Computed values

## EuIr2B2 in I4/mmm
GGA-PBE results
net moment: 1.37 μB/atom

## GdOI in Pmmn
r2SCAN+rVV10 results
volume: 27.5 Å³/atom

## H/OLi/SiH<sub>3</sub>-functionalized 3C-SiC(111) (Si face, 1/3 coverage each, ε = −0.5%)
r2SCAN results
ionisation potential: 4.47 eV

## LaPt<sub>3</sub>Ge<sub>2</sub> in P6/mmm
r2SCAN meta-GGA results
computed band gap: 0.00 eV

## ScNiAl<sub>2</sub> in Cmcm
r2SCAN meta-GGA results
volume: 15.8 Å³/atom

## AgHgSeBr in Pmma
HSE06 hybrid DFT results
computed band gap: 1.91 eV

## Si: the Si(001) surface with 1 O, 1 Si and 1 H added, structure a86a95
PBEsol results
energy from the start: -1.34 eV

## Tl<sub>2</sub>SrXeS<sub>2</sub> in P3m1
rev-vdW-DF2 results
volume: 34.8 Å³/atom

## SnSi<sub>4</sub>O(AsO<sub>4</sub>)<sub>6</sub> in R3
r2SCAN meta-GGA results
volume: 14.0 Å³/atom

## CuNiO<sub>3</sub> in R-3
r2SCAN meta-GGA results
net moment: 0.20 μB/atom

## AgAl<sub>5</sub>Se<sub>8</sub> in F-43m, (110) face
the study of adsorption in HSE06 (starting from r2SCAN+rVV10's structures) results
adsorption energy of CO by HSE06: -0.63 eV

## Ca<sub>3</sub>IrC in Immm
r2SCAN+rVV10 results
energy of formation: -0.22 eV/atom